{"formula": "antiperovskite Sm3AlC", "xc": "r2SCAN", "real dielectric function ε1(633 nm)": 8.7, "imaginary dielectric function ε2(633 nm)": 20}
{"formula": "BaMgAg2", "sg": "R-3m", "xc": "r2SCAN", "real dielectric function ε1(633 nm)": -9.8, "imaginary dielectric function ε2(633 nm)": 6.9}
{"formula": "SrYIn", "sg": "P4/nmm", "xc": "r2SCAN", "real dielectric function ε1(633 nm)": 2.0, "imaginary dielectric function ε2(633 nm)": 11}
{"formula": "Pd6AlGe", "sg": "P4/mmm", "xc": "r2SCAN", "real dielectric function ε1(633 nm)": 3.0, "imaginary dielectric function ε2(633 nm)": 36}
{"formula": "Mg2CuZn3", "sg": "R-3m", "xc": "r2SCAN", "real dielectric function ε1(633 nm)": -21, "imaginary dielectric function ε2(633 nm)": 31}
{"formula": "MgNi", "sg": "P63/mmc", "xc": "r2SCAN", "real dielectric function ε1(633 nm)": -9.8, "imaginary dielectric function ε2(633 nm)": 15}
{"formula": "FrPd2Cl8", "sg": "P2/m", "xc": "r2SCAN+rVV10", "real dielectric function ε1(633 nm)": 4.4, "imaginary dielectric function ε2(633 nm)": 4.2}
{"formula": "ScPd6In5", "sg": "Cmmm", "xc": "r2SCAN", "real dielectric function ε1(633 nm)": -3.8, "imaginary dielectric function ε2(633 nm)": 13}
{"formula": "Y2Pt4AgAl3", "sg": "P-4m2", "xc": "r2SCAN", "real dielectric function ε1(633 nm)": -7.1, "imaginary dielectric function ε2(633 nm)": 13}
{"formula": "SrIrPdGe2", "sg": "P4/nmm", "xc": "r2SCAN", "real dielectric function ε1(633 nm)": -11, "imaginary dielectric function ε2(633 nm)": 10}
{"formula": "La2Ir2Ga", "sg": "Immm", "xc": "r2SCAN", "real dielectric function ε1(633 nm)": 2.7, "imaginary dielectric function ε2(633 nm)": 14}
{"formula": "Sr2IrC", "sg": "Immm", "xc": "r2SCAN+rVV10", "real dielectric function ε1(633 nm)": -2.2, "imaginary dielectric function ε2(633 nm)": 5.0}